{"compound": "BaScPt2", "space_group": "P21/m", "system": "(001) surface", "method": "r2SCAN meta-GGA", "surface energy [J/m²]": 0.66}
{"compound": "thallium magnesium chloride Tl2MgCl4", "space_group": "I4/mmm", "method": "r2SCAN meta-GGA", "electronic permittivity by r2SCAN": 3.51}
{"compound": "thulium nickel germanide TmNi2Ge2", "space_group": "I4/mmm", "method": "DFT (PBEsol)", "remark": "4f moments left out", "magnetic moment [μB per atom]": 0.00}
{"compound": "gallium chromium oxide Ga2CrO6", "space_group": "P-31m", "method": "r²SCAN+rVV10", "magnetic moment [μB per atom]": 0.00}
{"compound": "Cs2Pt7 intermetallic", "space_group": "P6/m", "method": "r2SCAN meta-GGA", "density [g/cm³]": 10.10, "cohesive energy [eV/atom]": 4.64, "states at Fermi level [per eV per atom]": 0.813}
{"compound": "lithium zinc vanadium sulfide LiZnVS4", "space_group": "I-4", "system": "(100) face", "method": "r²SCAN+rVV10", "surface energy [J/m²]": 0.38}
{"compound": "cation-first AlInAsSb/AlGa3Sb4 interface with AlGa3Sb4 under +0% strain", "method": "VASP (PBE)", "remark": "positive if it keeps its carrier in the second material", "valence band offset [eV]": 0.259, "conduction band offset [eV]": -0.325}
{"compound": "europium magnesium fluoride EuMgF4", "space_group": "Cmc21", "method": "r2SCAN meta-GGA", "volume [Å³ per atom]": 13.3}